We ran DFT-PBE on a S-on-N substitution (SN) (site 4 of 4) in α-Si3N4 (substitution level 1/16) (remark: doubtful: the moment doesn't fit the electron count, so bands are partly filled on this k-mesh) and found that its net spin moment of the cell is 0.889 μB and its largest spin moment on one atom is 0.068 μB.
We ran DFT (r2SCAN) on a neutral vacant Zr site (VZr) in pyrochlore Y2Zr2O7 (periodic cell with 44 atoms) and found that its net spin moment of the cell is 4 μB and its largest spin moment on one atom is 0.664 μB.
We ran PBEsol+D3 on a C-on-N substitution (CN) (site 1 of 3) in BaSi6N8 (Imm2) (x_C = 12.5%) and found that its net spin moment of the cell is 0.980 μB and its largest spin moment on one atom is 0.177 μB.
We ran PBEsol0 on neutral Ge on the As site (GeAs) in Ge2As2Te5 (P-3m1) (periodic cell with 36 atoms) (remark: doubtful) and found that its net spin moment of the cell is 0.498 μB and its largest spin moment on one atom is 0.040 μB.